{"compound": "amorphous In-Ga-Zn-O (In:Ga:Zn = 1:3:6)", "system": "O vacancy holding one H (charge 0; as H on metal; the missing O was bonded to 1 Ga and 3 Zn; nearest metals Ga at 1.8 Å, Zn at 1.9 Å, Zn at 2.2 Å, Zn at 2.7 Å and Zn at 3.3 Å)", "method": "LAK on r2SCAN geometries", "remark": "not checked against measurements; a learned potential made the glass; this form is never the stable one in HSE06", "standard deviation of the whole ESR pattern from In, Ga and H hyperfine splittings [mT]": 103.6, "standard deviation of the whole ESR pattern from In, Ga and H hyperfine splittings (without the nucleus that adds most) [mT]": 3.9, "participation ratio of the spin (as a share of a cell of about 150 atoms)": 0.037}
{"compound": "amorphous InGaZnO4 (cooled at 270 K/ps)", "system": "O vacancy (charge +1; the missing O was bonded to 3 In and 1 Ga; nearest metals In at 1.5 Å, In at 2.1 Å, In at 2.4 Å, Ga at 2.8 Å and In at 3.6 Å)", "method": "DFT (r2SCAN)", "remark": "not checked against measurements; a learned potential made the glass; this form is never the stable one in HSE06", "standard deviation of the whole ESR pattern from In, Ga and H hyperfine splittings [mT]": 235.3, "standard deviation of the whole ESR pattern from In, Ga and H hyperfine splittings (without the nucleus that adds most) [mT]": 118.0, "participation ratio of the spin (as a share of a cell of about 170 atoms)": 0.049}